Relaxed structures from a DFT study of S on P's site at the Ga core of the Lomer edge dislocation in GaP (F-43m)

They can include metastable forms and reference structures, such as a clean host or a free molecule. Learned potentials proposed many of the starting structures, and made any amorphous part.

The defect in the dipole's cell (Ga280P279S, net moment 1 μB), relaxed in r2SCAN:
560
Lattice="19.1433 -19.3605 -1.9294 19.1434 19.3605 1.9258 0 0 15.4207" pbc="T T T"
Ga 19.165 -17.299 -0.002
P 17.371 -15.855 -0.002
P 21.182 -15.917 -0.002
Ga 19.662 -11.766 -0.002
Ga 23.494 -11.807 -0.002
Ga 15.911 -11.674 -0.001
Ga 12.145 -11.515 -0.001
P 25.491 -10.463 -0.003
P 21.597 -10.384 -0.002
P 10.206 -10.259 0
P 14.077 -10.265 0
P 17.82 -10.334 -0.002
Ga 8.295 -6.411 -0.004
Ga 12.123 -6.437 0
Ga 15.878 -6.31 -0.004
Ga 19.601 -6.221 -0.002
Ga 23.46 -6.207 -0.003
Ga 27.385 -6.137 -0.002
Ga 31.316 -6.138 -0.003
P 10.225 -5.157 0.009
P 6.46 -5.022 0.001
P 13.943 -5.025 0.009
P 17.658 -4.839 -0.001
P 21.473 -4.826 -0.002
P 25.362 -4.773 -0.002
P 33.338 -4.773 -0.003
P 29.35 -4.679 -0.002
Ga 8.962 -1.201 0.004
Ga 5.314 -0.787 0.003
Ga 15.1 -0.789 0.01
Ga 1.461 -0.712 0.001
Ga 18.953 -0.711 0
Ga 22.839 -0.668 -0.002
Ga 35.861 -0.667 -0.004
Ga 26.778 -0.582 -0.003
Ga 31.921 -0.581 -0.003
Ga 11.379 -1.136 0.073
P 18.782 -18.644 1.926
Ga 21.395 -14.551 1.926
Ga 17.591 -14.501 1.926
P 23.406 -13.203 1.925
P 19.547 -13.13 1.926
P 15.836 -12.995 1.926
Ga 10.205 -8.971 1.927
Ga 14.071 -8.974 1.927
Ga 17.826 -8.994 1.924
Ga 21.605 -8.995 1.925
Ga 25.487 -9.031 1.925
P 8.277 -7.699 1.924
P 12.141 -7.711 1.931
P 15.943 -7.621 1.925
P 19.692 -7.589 1.926
P 23.535 -7.612 1.925
P 27.415 -7.574 1.925
Ga 10.206 -3.88 1.943
Ga 6.567 -3.714 1.93
Ga 13.852 -3.71 1.936
Ga 17.479 -3.482 1.929
Ga 21.297 -3.45 1.926
Ga 25.237 -3.371 1.926
Ga 33.465 -3.371 1.924
Ga 29.351 -3.24 1.925
P 8.45 -2.432 1.935
P 11.967 -2.434 1.935
P 4.913 -2.126 1.929
P 15.506 -2.126 1.931
P 19.291 -2.061 1.926
P 23.152 -2.032 1.926
P 35.549 -2.032 1.924
P 27.159 -1.927 1.925
P 31.541 -1.928 1.925
Ga 7.859 1.837 1.932
Ga 12.549 1.834 1.931
Ga 3.882 2.016 1.929
Ga 16.529 2.016 1.927
Ga 20.392 2.063 1.926
Ga 24.163 2.123 1.925
Ga 34.536 2.123 1.924
Ga 27.698 2.564 1.926
Ga 31 2.563 1.924
P 10.208 2.984 1.927
P 5.99 3.331 1.927
P 14.418 3.325 1.921
P 18.373 3.442 1.925
P 22.185 3.507 1.925
P 25.756 3.768 1.925
P 32.943 3.768 1.925
P 29.349 4.113 1.925
Ga 8.27 7.415 1.928
Ga 12.145 7.417 1.927
Ga 16.062 7.553 1.927
Ga 19.895 7.596 1.926
Ga 23.648 7.691 1.925
Ga 27.41 7.847 1.925
P 10.207 8.878 1.927
P 14.066 8.898 1.927
P 17.959 8.976 1.926
P 21.736 9.027 1.926
P 25.482 9.101 1.925
Ga 19.958 13.14 1.926
Ga 23.681 13.05 1.926
Ga 16.099 13.154 1.927
P 18.084 14.535 1.926
P 21.898 14.521 1.926
Ga 19.164 -17.298 3.853
P 17.37 -15.855 3.854
P 21.181 -15.917 3.853
Ga 19.661 -11.764 3.853
Ga 23.494 -11.807 3.853
Ga 15.91 -11.672 3.854
Ga 12.145 -11.512 3.854
P 25.491 -10.463 3.852
P 21.597 -10.384 3.853
P 10.206 -10.257 3.855
P 14.077 -10.263 3.854
P 17.819 -10.332 3.852
Ga 8.29 -6.416 3.856
Ga 12.122 -6.418 3.856
Ga 15.877 -6.308 3.855
Ga 19.602 -6.22 3.854
Ga 23.461 -6.207 3.853
Ga 27.386 -6.137 3.853
Ga 31.316 -6.137 3.852
P 10.207 -5.166 3.859
P 6.457 -5.023 3.856
P 13.955 -5.024 3.856
P 17.662 -4.84 3.855
P 21.475 -4.827 3.853
P 25.363 -4.773 3.853
P 33.338 -4.773 3.852
P 29.351 -4.679 3.852
Ga 8.992 -1.181 3.861
Ga 11.414 -1.177 3.864
Ga 5.315 -0.787 3.857
Ga 15.096 -0.784 3.859
Ga 1.46 -0.711 3.856
Ga 18.954 -0.71 3.854
Ga 22.841 -0.667 3.854
Ga 35.86 -0.667 3.852
Ga 26.779 -0.581 3.853
Ga 31.92 -0.581 3.852
P 7.421 0.518 3.856
P 12.99 0.517 3.856
P 3.515 0.67 3.856
P 16.898 0.67 3.854
P 20.775 0.717 3.854
P 24.653 0.798 3.853
P 34.047 0.797 3.852
P 28.231 1.288 3.854
P 30.468 1.288 3.852
Ga 10.208 4.455 3.856
Ga 6.152 4.716 3.855
Ga 14.258 4.713 3.853
Ga 18.161 4.809 3.853
Ga 21.966 4.862 3.853
Ga 25.657 5.088 3.853
Ga 33.042 5.087 3.852
Ga 29.349 5.357 3.853
P 8.248 5.967 3.854
P 12.166 5.968 3.854
P 16.149 6.153 3.852
P 20.008 6.23 3.853
P 23.721 6.369 3.853
P 27.417 6.568 3.853
P 31.282 6.567 3.853
Ga 10.207 10.324 3.855
Ga 14.071 10.33 3.855
Ga 17.952 10.365 3.854
Ga 21.73 10.366 3.853
Ga 25.49 10.395 3.85
P 16.022 11.748 3.854
P 23.611 11.737 3.853
P 12.143 11.786 3.854
P 19.864 11.771 3.854
Ga 18.262 15.91 3.854
Ga 22.083 15.878 3.855
P 20.268 17.298 3.854
P 18.782 -18.644 5.781
Ga 17.59 -14.5 5.781
Ga 21.395 -14.55 5.781
P 23.406 -13.203 5.781
P 19.547 -13.128 5.781
P 15.836 -12.994 5.781
Ga 10.206 -8.967 5.782
Ga 14.071 -8.971 5.781
Ga 17.827 -8.995 5.781
Ga 21.606 -8.995 5.781
Ga 25.487 -9.031 5.78
P 8.272 -7.705 5.782
P 12.142 -7.708 5.782
P 15.947 -7.624 5.781
P 19.694 -7.59 5.781
P 23.536 -7.613 5.78
P 27.415 -7.575 5.78
Ga 10.205 -3.88 5.782
Ga 6.57 -3.712 5.782
Ga 13.842 -3.711 5.781
Ga 17.474 -3.48 5.781
Ga 21.297 -3.45 5.781
Ga 25.237 -3.371 5.781
Ga 33.465 -3.371 5.779
Ga 29.351 -3.24 5.78
P 8.449 -2.429 5.782
P 11.962 -2.43 5.783
P 4.912 -2.127 5.783
P 15.5 -2.127 5.781
P 19.291 -2.062 5.781
P 23.152 -2.032 5.781
P 35.549 -2.032 5.779
P 27.159 -1.927 5.78
P 31.541 -1.928 5.78
Ga 7.857 1.838 5.782
Ga 12.551 1.841 5.782
Ga 3.881 2.017 5.783
Ga 16.531 2.018 5.781
Ga 20.393 2.064 5.781
Ga 24.163 2.124 5.781
Ga 34.536 2.123 5.78
Ga 27.699 2.565 5.781
Ga 31 2.564 5.78
P 10.207 2.985 5.782
P 5.989 3.332 5.782
P 14.423 3.33 5.782
P 18.375 3.443 5.782
P 22.186 3.508 5.781
P 25.756 3.769 5.781
P 32.942 3.768 5.78
P 29.35 4.114 5.781
Ga 8.27 7.414 5.782
Ga 12.145 7.415 5.782
Ga 16.061 7.55 5.782
Ga 19.895 7.595 5.781
Ga 23.648 7.692 5.78
Ga 27.41 7.848 5.781
P 10.207 8.877 5.782
P 14.066 8.897 5.782
P 17.957 8.974 5.781
P 21.736 9.027 5.781
P 25.482 9.102 5.779
Ga 19.956 13.14 5.781
Ga 23.68 13.052 5.781
Ga 16.098 13.154 5.782
P 18.082 14.534 5.781
P 21.895 14.521 5.781
Ga 19.165 -17.299 7.708
P 17.371 -15.855 7.709
P 21.182 -15.917 7.708
Ga 19.661 -11.764 7.709
Ga 23.494 -11.807 7.708
Ga 15.91 -11.672 7.709
Ga 12.145 -11.512 7.71
P 25.491 -10.463 7.708
P 21.597 -10.384 7.709
P 10.206 -10.257 7.709
P 14.077 -10.263 7.708
P 17.819 -10.332 7.71
Ga 8.29 -6.416 7.709
Ga 12.122 -6.418 7.707
Ga 15.877 -6.309 7.708
Ga 19.602 -6.22 7.708
Ga 23.461 -6.207 7.708
Ga 27.386 -6.137 7.708
Ga 31.316 -6.137 7.707
P 10.207 -5.166 7.705
P 6.457 -5.023 7.709
P 13.955 -5.024 7.707
P 17.662 -4.84 7.707
P 21.475 -4.827 7.708
P 25.363 -4.773 7.708
P 33.338 -4.773 7.707
P 29.351 -4.679 7.708
Ga 8.991 -1.181 7.703
Ga 11.413 -1.176 7.702
Ga 5.315 -0.787 7.709
Ga 15.096 -0.784 7.704
Ga 1.46 -0.711 7.71
Ga 18.954 -0.71 7.707
Ga 22.841 -0.667 7.708
Ga 35.86 -0.667 7.707
Ga 26.779 -0.581 7.708
Ga 31.92 -0.581 7.708
P 7.421 0.518 7.709
P 12.99 0.517 7.708
P 3.515 0.67 7.71
P 16.898 0.67 7.708
P 20.775 0.717 7.709
P 24.653 0.798 7.708
P 34.047 0.797 7.707
P 28.231 1.289 7.709
P 30.468 1.288 7.707
Ga 10.208 4.455 7.708
Ga 6.152 4.716 7.71
Ga 14.258 4.713 7.71
Ga 18.161 4.81 7.709
Ga 21.967 4.863 7.708
Ga 25.657 5.089 7.708
Ga 33.042 5.088 7.707
Ga 29.349 5.358 7.708
P 8.248 5.967 7.71
P 12.166 5.968 7.71
P 16.149 6.154 7.711
P 20.008 6.231 7.709
P 23.722 6.371 7.709
P 27.417 6.569 7.708
P 31.282 6.569 7.708
Ga 10.208 10.324 7.709
Ga 14.071 10.33 7.709
Ga 17.951 10.365 7.708
Ga 21.729 10.366 7.708
Ga 25.486 10.391 7.708
P 16.021 11.748 7.709
P 23.609 11.737 7.708
P 12.143 11.786 7.709
P 19.863 11.771 7.709
Ga 18.262 15.911 7.709
Ga 22.083 15.879 7.709
P 20.267 17.298 7.709
P 18.784 -18.644 9.636
Ga 21.395 -14.55 9.636
Ga 17.591 -14.501 9.636
P 23.406 -13.203 9.636
P 19.548 -13.13 9.636
P 15.836 -12.995 9.636
Ga 10.205 -8.971 9.637
Ga 14.071 -8.974 9.636
Ga 17.825 -8.993 9.638
Ga 21.605 -8.995 9.636
Ga 25.487 -9.031 9.635
P 8.277 -7.699 9.641
P 12.141 -7.711 9.632
P 15.943 -7.621 9.638
P 19.692 -7.589 9.636
P 23.535 -7.612 9.636
P 27.415 -7.574 9.635
Ga 10.206 -3.88 9.621
Ga 6.567 -3.715 9.635
Ga 13.853 -3.71 9.626
Ga 17.479 -3.482 9.633
Ga 21.297 -3.451 9.635
Ga 25.237 -3.371 9.636
Ga 33.465 -3.371 9.635
Ga 29.351 -3.24 9.635
P 8.45 -2.432 9.629
P 11.967 -2.434 9.63
P 4.913 -2.126 9.637
P 15.506 -2.126 9.631
P 19.292 -2.062 9.635
P 23.152 -2.032 9.636
P 35.549 -2.032 9.634
P 27.159 -1.927 9.635
P 31.542 -1.928 9.635
Ga 7.859 1.837 9.633
Ga 12.548 1.834 9.632
Ga 3.882 2.017 9.637
Ga 16.529 2.016 9.635
Ga 20.392 2.063 9.636
Ga 24.163 2.124 9.636
Ga 34.536 2.123 9.635
Ga 27.698 2.564 9.636
Ga 31 2.564 9.635
P 10.208 2.984 9.637
P 5.99 3.331 9.638
P 14.418 3.325 9.642
P 18.373 3.442 9.637
P 22.185 3.508 9.636
P 25.756 3.769 9.636
P 32.943 3.768 9.635
P 29.349 4.113 9.635
Ga 8.27 7.415 9.637
Ga 12.145 7.417 9.636
Ga 16.063 7.553 9.637
Ga 19.895 7.596 9.636
Ga 23.648 7.693 9.637
Ga 27.41 7.848 9.636
P 10.207 8.878 9.637
P 14.066 8.898 9.637
P 17.959 8.976 9.637
P 21.736 9.028 9.636
P 25.482 9.103 9.638
Ga 19.956 13.14 9.636
Ga 23.68 13.052 9.636
Ga 16.098 13.154 9.637
P 18.082 14.534 9.637
P 21.895 14.521 9.636
Ga 11.379 -1.135 11.491
Ga 19.165 -17.299 11.564
P 17.371 -15.855 11.564
P 21.183 -15.917 11.563
Ga 19.662 -11.765 11.564
Ga 23.494 -11.807 11.563
Ga 15.911 -11.674 11.564
Ga 12.145 -11.515 11.564
P 25.491 -10.463 11.563
P 21.597 -10.384 11.563
P 10.206 -10.259 11.564
P 14.077 -10.265 11.563
P 17.82 -10.334 11.564
Ga 8.296 -6.411 11.569
Ga 12.122 -6.438 11.563
Ga 15.878 -6.309 11.568
Ga 19.6 -6.221 11.564
Ga 23.46 -6.207 11.563
Ga 27.385 -6.137 11.563
Ga 31.316 -6.137 11.563
P 10.225 -5.157 11.555
P 6.46 -5.022 11.564
P 13.943 -5.025 11.553
P 17.658 -4.838 11.563
P 21.472 -4.826 11.563
P 25.362 -4.773 11.563
P 33.338 -4.773 11.562
P 29.35 -4.679 11.563
Ga 8.962 -1.202 11.56
Ga 5.314 -0.788 11.562
Ga 15.101 -0.788 11.552
Ga 1.461 -0.712 11.565
Ga 18.953 -0.711 11.562
Ga 22.839 -0.667 11.563
Ga 35.861 -0.667 11.562
Ga 26.778 -0.582 11.563
Ga 31.921 -0.581 11.563
P 7.424 0.52 11.566
P 12.996 0.508 11.578
P 3.516 0.671 11.566
P 16.896 0.67 11.565
P 20.773 0.717 11.564
P 24.652 0.798 11.563
P 34.048 0.797 11.562
P 28.23 1.288 11.564
P 30.468 1.288 11.562
Ga 10.208 4.458 11.562
Ga 6.152 4.717 11.565
Ga 14.26 4.718 11.564
Ga 18.161 4.81 11.564
Ga 21.966 4.862 11.564
Ga 25.657 5.088 11.563
Ga 33.042 5.087 11.562
Ga 29.349 5.357 11.563
P 8.248 5.968 11.565
P 12.166 5.97 11.564
P 16.15 6.156 11.565
P 20.008 6.231 11.564
P 23.721 6.369 11.564
P 27.418 6.568 11.563
P 31.282 6.567 11.562
Ga 10.207 10.324 11.564
Ga 14.071 10.331 11.565
Ga 17.952 10.366 11.564
Ga 21.731 10.366 11.564
Ga 25.49 10.395 11.567
P 16.022 11.749 11.564
P 23.611 11.738 11.564
P 12.143 11.786 11.565
P 19.864 11.772 11.564
Ga 18.262 15.91 11.564
Ga 22.083 15.878 11.563
P 20.268 17.298 11.564
P 18.784 -18.644 13.491
Ga 21.396 -14.551 13.491
Ga 17.591 -14.501 13.491
P 23.406 -13.203 13.491
P 19.548 -13.13 13.491
P 15.836 -12.995 13.492
Ga 10.204 -8.975 13.492
Ga 14.073 -8.979 13.492
Ga 17.828 -8.997 13.491
Ga 21.606 -8.996 13.491
Ga 25.487 -9.031 13.491
P 8.277 -7.703 13.493
P 12.142 -7.716 13.492
P 15.945 -7.626 13.492
P 19.693 -7.59 13.491
P 23.535 -7.612 13.491
P 27.415 -7.574 13.491
Ga 10.168 -3.918 13.493
Ga 13.88 -3.754 13.491
Ga 6.567 -3.722 13.493
Ga 17.464 -3.487 13.491
Ga 21.288 -3.451 13.491
Ga 25.233 -3.372 13.491
Ga 33.466 -3.371 13.49
Ga 29.35 -3.24 13.49
P 8.46 -2.431 13.493
S 11.961 -2.448 13.493
P 4.923 -2.125 13.493
P 15.475 -2.12 13.491
P 19.275 -2.061 13.491
P 23.145 -2.032 13.491
P 35.552 -2.032 13.49
P 27.156 -1.928 13.49
P 31.542 -1.928 13.49
Ga 7.86 1.84 13.493
Ga 12.544 1.85 13.492
Ga 3.883 2.017 13.493
Ga 16.529 2.019 13.491
Ga 20.392 2.063 13.492
Ga 24.163 2.123 13.491
Ga 34.536 2.123 13.49
Ga 27.699 2.564 13.491
Ga 31 2.563 13.49
P 10.207 2.988 13.492
P 5.991 3.332 13.493
P 14.421 3.331 13.492
P 18.373 3.443 13.492
P 22.185 3.507 13.491
P 25.756 3.769 13.491
P 32.943 3.768 13.49
P 29.35 4.113 13.49
Ga 8.27 7.416 13.493
Ga 12.145 7.418 13.492
Ga 16.063 7.554 13.492
Ga 19.895 7.596 13.491
Ga 23.648 7.691 13.492
Ga 27.41 7.847 13.491
P 10.207 8.878 13.492
P 14.066 8.898 13.492
P 17.959 8.976 13.492
P 21.736 9.027 13.491
P 25.482 9.101 13.492
Ga 19.958 13.141 13.492
Ga 23.681 13.051 13.491
Ga 16.099 13.154 13.492
P 18.084 14.535 13.492
P 21.898 14.522 13.491
P 7.423 0.52 15.42
P 12.996 0.509 15.406
P 3.516 0.671 15.421
P 16.896 0.669 15.417
P 20.773 0.716 15.419
P 24.652 0.797 15.418
P 34.048 0.797 15.417
P 28.231 1.288 15.419
P 30.468 1.288 15.417
Ga 10.208 4.458 15.423
Ga 6.152 4.717 15.421
Ga 14.259 4.718 15.42
Ga 18.161 4.81 15.42
Ga 21.966 4.862 15.419
Ga 25.656 5.088 15.419
Ga 33.043 5.087 15.418
Ga 29.35 5.356 15.418
P 8.248 5.968 15.42
P 12.166 5.97 15.42
P 16.15 6.156 15.419
P 20.008 6.231 15.419
P 23.721 6.368 15.419
P 27.418 6.567 15.418
P 31.282 6.567 15.418
Ga 10.207 10.324 15.42
Ga 14.071 10.331 15.42
Ga 17.952 10.366 15.419
Ga 21.73 10.365 15.419
Ga 25.488 10.393 15.419
P 16.022 11.749 15.42
P 23.61 11.737 15.419
P 12.143 11.786 15.42
P 19.864 11.771 15.419
Ga 18.265 15.91 15.42
Ga 22.089 15.878 15.419
P 20.273 17.298 15.419
